Simulation summary

Compound; Symmetry; Case; Functional; Remark; Formation energy [eV]
Zn5MgSe6; #25; neutral v_Zn (site 1 of 3), 24-atom cell, from the pure elements; DFT-PBEsol; doubtful; 3.37